Computed values

Compound, Symmetry, Method, Remark, Result, measured
ZrHfCN, P4/mmm, PET-OMAD-S (machine-learned potential), -, GH 160.9 GPa; Hill-averaged Young's modulus 393.7 GPa; C11 443.9 GPa; C12 174.3 GPa; C13 90.96 GPa; C33 530.9 GPa, -
Ag₄Sr₃BaSb₄, C2/m, PET-OMat-S (machine-learned potential), -, GH 23.62 GPa; Hill-averaged Young's modulus 59.08 GPa; Poisson's ratio (Voigt–Reuss–Hill average) 0.251; polycrystalline longitudinal sound velocity 3.416 km s⁻¹; transverse wave speed cT in a polycrystalline solid 1.970 km s⁻¹; Debye characteristic temperature from elastic data 209.6 K, -
AlGa₂NAs₂, Cm, PET-OMat-S (machine-learned potential), -, GH 50.11 GPa; Hill-averaged Young's modulus 124.5 GPa; Poisson's ratio (Voigt–Reuss–Hill average) 0.243; polycrystalline longitudinal sound velocity 5.514 km s⁻¹; transverse wave speed cT in a polycrystalline solid 3.214 km s⁻¹; Debye characteristic temperature from elastic data 398.9 K, -
InHgCsCl₆, P312, GGA-PBEsol, -, GH 4.97 GPa; Hill-averaged Young's modulus 13.50 GPa; C11 28.62 GPa; C12 17.23 GPa; C13 10.93 GPa, -
GaCu₃Mg₄, P4/mmm, SevenNet-l3i5 (machine-learned potential), -, GH 16.84 GPa; Hill-averaged Young's modulus 46.44 GPa; C11 77.42 GPa; C12 62.25 GPa; C13 57.65 GPa; C33 68.45 GPa, -
Zn₂CaSr₃N₃Cl₃, Cm, GGA-PBEsol, -, GH 27.08 GPa; Hill-averaged Young's modulus 68.77 GPa; ω_max(Γ) of the simulation cell 455.5 cm⁻¹; enthalpy of mixing ΔH_mix from the R3m end members SrCaNCl and SrZnNCl -46.59 meV per atom; Poisson's ratio (Voigt–Reuss–Hill average) 0.270; polycrystalline longitudinal sound velocity 4.498 km s⁻¹, -
YScTe, P4/nmm, MACE-MPA-0 (machine-learned potential), -, GH 33.32 GPa; Hill-averaged Young's modulus 86.00 GPa; C11 91.25 GPa; C12 68.72 GPa; C13 44.51 GPa; C33 118.2 GPa, -
CrV₃B₈, P6/mmm, MACE-MPA-0 (machine-learned potential), -, GH 232.0 GPa; Hill-averaged Young's modulus 555.9 GPa; C11 665.6 GPa; C12 150.5 GPa; C13 157.2 GPa; C33 517.6 GPa, -
Cs2Ag2TiSe4, C222, MACE-MPA-0 (machine-learned potential), -, GH 10.77 GPa; Hill-averaged Young's modulus 27.14 GPa; Poisson's ratio (Voigt–Reuss–Hill average) 0.260; polycrystalline longitudinal sound velocity 2.621 km s⁻¹; transverse wave speed cT in a polycrystalline solid 1.492 km s⁻¹; Debye characteristic temperature from elastic data 155.1 K, -
Ta2Mn2Ir3Rh, Fmmm, PET-OMat-S (machine-learned potential), -, GH 122.1 GPa; Hill-averaged Young's modulus 306.3 GPa; ω_max(Γ) of the simulation cell 248.7 cm⁻¹; enthalpy of mixing ΔH_mix from the P4/mmm end members TaMnIr₂ and TaMnRh₂ -4.592 meV per atom; Poisson's ratio (Voigt–Reuss–Hill average) 0.254; polycrystalline longitudinal sound velocity 4.775 km s⁻¹, -
YScCu4, C2/m, PET-OMat-S (machine-learned potential), -, GH 31.18 GPa; Hill-averaged Young's modulus 83.63 GPa; Poisson's ratio (Voigt–Reuss–Hill average) 0.341; polycrystalline longitudinal sound velocity 4.453 km s⁻¹; transverse wave speed cT in a polycrystalline solid 2.186 km s⁻¹; Debye characteristic temperature from elastic data 287.3 K, -
Cd₅SSe₃Te, R3m, Stillinger-Weber (force field), -, GH 28.91 GPa; Hill-averaged Young's modulus 73.05 GPa; C11 90.44 GPa; C12 31.88 GPa; C13 29.98 GPa; C33 98.57 GPa, -
Ta4Mo5, P-3m1, MACE-MPA-0 (machine-learned potential), -, GH 99.47 GPa; Hill-averaged Young's modulus 267.5 GPa; C11 414.7 GPa; C12 214.0 GPa; C13 237.5 GPa; C33 376.0 GPa, -
TlRbO₂, R-3m, PET-OMAD-S (machine-learned potential), -, GH 29.07 GPa; Hill-averaged Young's modulus 77.63 GPa; C11 122.7 GPa; C12 75.87 GPa; C13 45.93 GPa; C33 128.2 GPa, -
AgK₂Rb₃Sb₂, R-3m, GGA-PBEsol, -, GH 7.34 GPa; Hill-averaged Young's modulus 19.06 GPa; C11 30.72 GPa; C12 11.75 GPa; C13 4.43 GPa; C33 39.92 GPa, -
ZnLiCsO₂, I-4m2, GGA-PBEsol, -, GH 28.23 GPa; Hill-averaged Young's modulus 72.57 GPa; C11 140.6 GPa; C12 20.24 GPa; C13 27.21 GPa, -
NbScSr₂O₆, Fm-3m, MACE-MPA-0 (machine-learned potential), -, GH 86.04 GPa; Hill-averaged Young's modulus 215.6 GPa; C11 281.6 GPa; C12 77.10 GPa; C44 76.66 GPa; Poisson's ratio (Voigt–Reuss–Hill average) 0.253, -
InCu₄Sc, F-43m, r²SCAN, -, GH 66.87 GPa; Hill-averaged Young's modulus 170.5 GPa; C11 199.9 GPa; C12 89.16 GPa; C44 75.87 GPa; Poisson's ratio (Voigt–Reuss–Hill average) 0.275, -
TiGaAl₃O₈, Cm, SevenNet-0 (machine-learned potential), -, GH 73.73 GPa; Hill-averaged Young's modulus 191.0 GPa; ω_max(Γ) of the simulation cell 801.0 cm⁻¹; enthalpy of mixing ΔH_mix from the C2/m end members Ga₄TiO₈ and Al₄TiO₈ 3.547 meV per atom; Poisson's ratio (Voigt–Reuss–Hill average) 0.295; polycrystalline longitudinal sound velocity 8.111 km s⁻¹, -
MgRb₂I₂Cl₂, I4/mmm, MACE-MPA-0 (machine-learned potential), -, GH 5.32 GPa; Hill-averaged Young's modulus 14.00 GPa; C11 21.29 GPa; C12 2.92 GPa; C13 10.57 GPa; C33 30.48 GPa, -
β-silicon carbide, -, GGA-PBEsol, -, GH 187.1 GPa; Hill-averaged Young's modulus 437.8 GPa; structural energy difference relative to the P63mc form 1.37 meV per atom; Poisson's ratio (Voigt–Reuss–Hill average) 0.170; empirical Vickers hardness estimate 28.25 GPa, "shear modulus 168 GPa (β, ZnS type), Young's modulus 440 GPa (polycrystal, CVD, over 99.99% dense), Poisson's ratio 0.17 (β), Vickers hardness 26 GPa (β)"
Al₄NP₂Bi, Pmm2, PET-OMAD-S (machine-learned potential), -, GH 28.57 GPa; Hill-averaged Young's modulus 76.79 GPa; Poisson's ratio (Voigt–Reuss–Hill average) 0.344; polycrystalline longitudinal sound velocity 5.343 km s⁻¹; transverse wave speed cT in a polycrystalline solid 2.607 km s⁻¹; Debye characteristic temperature from elastic data 324.5 K, -
AuAgIn, F-43m, PET-OMat-S (machine-learned potential), -, GH 0.59 GPa; Hill-averaged Young's modulus 1.77 GPa; C11 62.00 GPa; C12 61.68 GPa; C44 1.30 GPa; Poisson's ratio (Voigt–Reuss–Hill average) 0.495, -
AlGaAg₂O₄, I-4, SevenNet-0 (machine-learned potential), doubtful: the cell is unstable against strain in DFT, GH 19.47 GPa; Hill-averaged Young's modulus 55.02 GPa; C11 140.9 GPa; C12 106.3 GPa; C13 92.34 GPa; C33 108.8 GPa, -
titanium(IV) nitride, R-3m, PET-OMAD-S (machine-learned potential), -, GH 80.14 GPa; Hill-averaged Young's modulus 215.1 GPa; C11 413.1 GPa; C12 192.9 GPa; C13 143.8 GPa; C33 298.8 GPa, -
B3 magnesium selenide, -, r²SCAN, -, GH 17.96 GPa; Hill-averaged Young's modulus 48.16 GPa; C11 63.85 GPa; C12 43.72 GPa; C44 26.45 GPa; ω_max(Γ) of the simulation cell 323.0 cm⁻¹, -
scheelite scandium vanadate, -, r²SCAN, -, GH 52.19 GPa; Hill-averaged Young's modulus 142.4 GPa; C11 309.4 GPa; C12 147.0 GPa; C13 110.6 GPa; C33 238.7 GPa, -
Cd₄KSb₃, P4/mmm, LDA, -, GH 4.28 GPa; Hill-averaged Young's modulus 12.31 GPa; C11 56.92 GPa; C12 18.47 GPa; C13 26.64 GPa; C33 44.75 GPa, -
BiAlMg₂O₆, R3, GGA-PBEsol, -, GH 91.42 GPa; Hill-averaged Young's modulus 230.8 GPa; C11 295.7 GPa; C12 110.5 GPa; C13 94.21 GPa, -
YPdZnGe2, I-4m2, MACE-MPA-0 (machine-learned potential), -, GH 36.67 GPa; Hill-averaged Young's modulus 97.67 GPa; C11 147.5 GPa; C12 61.23 GPa; C13 76.14 GPa; C33 151.2 GPa, -
Cd₇S₄Te₃, R3m, GGA-PBEsol, -, GH 15.28 GPa; Hill-averaged Young's modulus 41.58 GPa; C11 74.08 GPa; C12 38.73 GPa; C13 34.98 GPa; C33 82.26 GPa, -
PtPd₃Mg₄Ca₂, Amm2, PET-OMat-S (machine-learned potential), -, GH 20.62 GPa; Hill-averaged Young's modulus 55.65 GPa; ω_max(Γ) of the simulation cell 320.9 cm⁻¹; enthalpy of mixing ΔH_mix from the I4/mmm end members CaMg₂Pt₂ and CaMg₂Pd₂ 0.636 meV per atom; Poisson's ratio (Voigt–Reuss–Hill average) 0.350; polycrystalline longitudinal sound velocity 4.064 km s⁻¹, -